formula; space group; method; modulus of rigidity (Hill average) [GPa]; isotropic Young's modulus in the Voigt–Reuss–Hill (VRH) scheme [GPa]
Mg3Zn5Te8; Pm, no. 6; MACE-MPA-0+D3(BJ) (machine-learned potential); 15.48; 38.78